PBEsol predicts that Rh at the Σ3 (111)[1-10] symmetric tilt grain boundary of bcc Mo (solute coverage of one atom per 0.69 nm²) (remark: the same calculation in r2SCAN missed its lab check) has a minimum segregation energy over all sites, relative to a substitutional site in bulk Mo (negative if bound) of -1.30 eV.

r2SCAN ΔSCF on r2SCAN+rVV10 geometries gives an O atom (bonded to C and Hf; O-C 1.40 Å, O-Hf 1.93 Å) of intact adsorbed Hf(OiPr)4 on amorphous Al2O3 with 7.2 OH per nm² (coverage 0.45 per nm²) (remark: its lab check passed, but had no case like this; one small patch, and a learned potential made the glass; the surface is metastable, as it has a lower form) an O 1s BE (vs. E_vac of the adsorbate-free surface, one-point calibration to experiment) of 535.88 eV, an O 1s core-level shift with respect to the substrate line of -0.15 eV, an initial-state component of the O 1s binding energy shift with respect to the substrate line of -0.05 eV and an O 1s final-state shift vs. the substrate line of -0.10 eV.